First-principles data

Task: estimate the r2SCAN+rVV10 result for the Sb(0001)/Li2SiO3(100) interface (remark: this method failed a lab check: a work of adhesion's change between two substrates).
Answer: ideal work of separation (W_sep) 0.240 J/m2, metal–substrate work of adhesion W_a (not exceeding 2σ_metal) 0.244 J/m2 and contact angle 101 degrees

Q: What does r2SCAN+rVV10 give for the AgMg(110)/Al-terminated Nb2AlC(0001) interface?
A: The ideal work of separation (W_sep) is 2.33 J/m2, the metal–substrate work of adhesion W_a (not exceeding 2σ_metal) is 2.18 J/m2, the contact angle is 0 degrees and the vertical distance across the interface is 2.28 Å.